FeBa2SbS5 (Pnma, No. 62) / r²SCAN+rVV10 / net magnetization: 0.00 μB/atom
RuCs6F12 (R-3, No. 148) / r2SCAN meta-GGA / net magnetization: 0.21 μB/atom
PbAgSr2Cl8 (P-1, No. 2) / r²SCAN+rVV10 / net magnetization: 0.00 μB/atom
ZnMn8Ta3 (P3m1, No. 156) / r2SCAN meta-GGA / net magnetization: 0.00 μB/atom